Relaxed structures from a DFT study of these cases:
- the reaction Al(CH3COO)* + F* + CH3COOH(g) → Al(CH3COO)2* + HF(g) at a top Al atom (originally bonded to 5 F) on α-AlF3(01-12) at its fivefold site
- the reaction Al(CH3COO)2* + F* → Al vacancy + AlF(CH3COO)2(g) at a top Al atom (originally bonded to 5 F) on α-AlF3(01-12) at its fivefold site
- the reaction Al* + 3 F* → Al vacancy + AlF3(g) at a top Al atom (originally bonded to 5 F) on α-AlF3(01-12) at its fivefold site
- the reaction Al* + 3 F* + 2 CH3COOH(g) → Al vacancy + AlF(CH3COO)2(g) + 2 HF(g) at a top Al atom (originally bonded to 5 F) on α-AlF3(01-12) at its fivefold site
- the vacancy left by removing a top Al atom (originally bonded to 5 F) and 3 F on α-AlF3(01-12) at its fivefold site
- the etch reaction AlF3(s) + 2 CH3COOH(g) → AlF(CH3COO)2(g) + 2 HF(g) of bulk AlF3 (R-3c)
- a top Al atom (originally bonded to 5 F) carrying 1 CH3COO (the surface has 1 F fewer) on α-AlF3(01-12) at its fivefold site
- a top Al atom (originally bonded to 5 F) carrying 2 CH3COO (the surface has 2 F fewer) on α-AlF3(01-12) at its fivefold site

They can include metastable forms and reference structures, such as a clean host or a free molecule. Learned potentials proposed many of the starting structures, and made any amorphous part.

A slab (Al48C4F142H6O4), relaxed in r2SCAN+rVV10 with the first 56 atoms held:
204
Lattice="13.872 0 0 0.5614 13.8607 0 0 0 30" pbc="T T F"
F 6.68 0.451 6
F 13.616 0.451 6.001
F 3.353 3.916 6
F 10.285 3.914 6.001
F 6.958 7.379 6.001
F 13.898 7.383 6
F 3.633 10.847 6
F 10.57 10.849 6
F 1.965 0.369 7.363
F 8.901 0.369 7.363
F 3.991 1.794 7.396
F 10.927 1.794 7.397
F 5.574 3.834 7.363
F 12.509 3.834 7.362
F 0.663 5.26 7.395
F 7.6 5.259 7.396
F 2.246 7.3 7.363
F 9.181 7.299 7.362
F 4.272 8.725 7.396
F 11.207 8.725 7.395
F 5.854 10.765 7.363
F 12.791 10.765 7.363
F 0.944 12.19 7.396
F 7.88 12.19 7.396
Al 0.153 0.141 7.579
Al 7.089 0.141 7.579
Al 3.762 3.606 7.579
Al 10.697 3.606 7.58
Al 0.434 7.072 7.579
Al 7.37 7.071 7.579
Al 4.042 10.536 7.579
Al 10.978 10.537 7.579
Al 3.605 0.18 7.966
Al 10.541 0.18 7.967
Al 0.277 3.646 7.966
Al 7.214 3.645 7.967
Al 3.886 7.111 7.966
Al 10.822 7.111 7.965
Al 0.559 10.576 7.966
Al 7.494 10.576 7.966
F 6.93 1.913 8.076
F 13.866 1.913 8.076
F 2.002 3.298 8.083
F 8.938 3.297 8.086
F 3.603 5.378 8.076
F 10.539 5.378 8.075
F 5.611 6.763 8.085
F 12.546 6.763 8.082
F 7.211 8.843 8.075
F 14.147 8.843 8.077
F 2.283 10.227 8.084
F 9.219 10.228 8.083
F 3.883 12.308 8.076
F 10.819 12.308 8.077
F 5.891 13.693 8.084
F 12.827 13.693 8.084
F 4.138 3.338 9.42
F 0.82 6.805 9.42
F 7.733 6.819 9.445
F 4.418 10.272 9.427
F 11.364 10.265 9.416
F 1.1 13.731 9.415
F 8.024 13.723 9.417
F 11.056 3.359 9.468
F 3.291 0.601 9.617
F 10.223 0.619 9.611
F 6.906 4.064 9.613
F 13.822 4.084 9.605
F 3.585 7.532 9.62
F 10.521 7.532 9.612
F 7.18 10.984 9.618
F 14.124 11.001 9.616
F 7.593 2.001 10.85
F 11.499 12.42 10.842
F 5.45 0.591 10.887
F 12.396 0.605 10.857
F 0.674 2.023 10.866
F 2.126 4.07 10.852
F 9.069 4.06 10.946
F 4.273 5.478 10.896
F 11.228 5.473 10.913
F 5.74 7.531 10.916
F 12.687 7.535 10.87
F 7.888 8.938 10.916
F 0.952 8.951 10.888
F 2.413 10.996 10.894
F 9.348 10.988 10.863
F 4.552 12.413 10.895
Al 0.27 0.281 11.12
Al 7.21 0.267 11.132
Al 3.875 3.742 11.135
Al 0.561 7.211 11.133
Al 4.168 10.669 11.145
Al 11.098 10.679 11.126
Al 10.816 3.75 11.236
Al 7.494 7.195 11.198
Al 10.681 0.285 11.338
Al 7.345 3.729 11.34
Al 0.41 3.756 11.316
Al 10.966 7.205 11.34
Al 3.739 0.282 11.355
Al 4.033 7.211 11.361
Al 0.697 10.68 11.352
Al 7.639 10.664 11.356
F 3.479 2.045 11.613
F 10.433 2.038 11.643
F 5.582 3.409 11.602
F 12.552 3.41 11.627
F 7.085 5.482 11.603
F 14.046 5.515 11.612
F 2.275 6.888 11.61
F 9.225 6.86 11.593
F 3.772 8.974 11.623
F 10.722 8.975 11.605
F 5.881 10.351 11.619
F 12.816 10.364 11.613
F 7.385 12.432 11.604
F 14.319 12.445 11.611
F 2.544 13.821 11.611
F 9.49 13.812 11.604
F 10.797 11.207 12.842
F 6.897 0.718 12.869
F 13.836 0.753 12.85
F 3.534 4.193 12.883
F 7.215 7.626 12.931
F 14.145 7.66 12.886
F 3.874 11.134 12.886
F 7.707 3.346 13.035
F 0.852 3.519 13.038
F 10.549 4.214 13.006
F 11.432 6.899 13.04
F 11.654 13.849 13.049
F 4.098 0.029 13.089
F 4.399 6.925 13.085
F 1.078 10.399 13.075
F 8.038 10.429 13.074
F 9.426 7.777 14.102
F 12.681 4.311 14.234
F 7.862 5.512 14.158
F 11.603 9.163 14.177
F 11.251 2.139 14.326
F 9.059 0.652 14.396
F 5.691 4.054 14.393
F 4.576 9.066 14.424
F 1.246 12.546 14.364
F 8.173 12.535 14.445
Al 0.364 0.412 14.489
Al 7.317 0.404 14.516
F 2.096 0.652 14.492
F 4.186 2.147 14.475
Al 3.945 3.884 14.532
Al 0.669 7.394 14.54
F 2.413 7.575 14.462
Al 4.295 10.799 14.528
Al 11.233 10.869 14.478
F 6.031 11.031 14.465
F 12.977 11.111 14.463
F 0.946 5.641 14.594
Al 7.746 7.271 14.621
Al 10.982 3.89 14.75
Al 7.488 3.841 14.813
Al 0.488 3.89 14.797
Al 11.098 7.501 14.755
Al 3.878 0.382 14.941
Al 10.828 0.446 14.87
Al 4.242 7.316 14.92
Al 0.866 10.823 14.91
Al 7.814 10.752 14.921
F 0.187 2.099 15.02
F 5.675 0.087 15.084
F 12.639 0.089 15.106
F 7.166 2.04 15.133
F 9.273 3.507 15.083
F 2.276 3.608 15.139
F 6.019 6.985 15.081
F 12.884 7.061 15.074
F 7.511 8.984 15.117
F 2.657 10.476 15.085
F 9.639 10.478 15.074
F 4.135 12.447 15.135
F 11.074 12.501 15.11
F 3.859 5.516 15.154
F 0.525 9.028 15.158
O 10.46 5.763 15.383
O 8.578 6.705 16.205
F 10.915 8.128 16.315
O 11.665 3.582 16.443
F 7.229 4.288 16.405
C 9.587 6.013 16.384
F 3.607 0.769 16.54
F 10.558 0.847 16.468
O 13.85 4.09 16.533
F 3.928 7.721 16.507
F 7.566 11.182 16.512
F 0.632 11.266 16.499
C 12.751 3.719 17.068
H 9.722 4.376 17.695
C 9.847 5.46 17.729
H 10.871 5.682 18.024
H 9.134 5.885 18.426
C 12.768 3.44 18.53
H 13.624 2.807 18.765
H 11.842 2.97 18.846
H 12.918 4.379 19.068
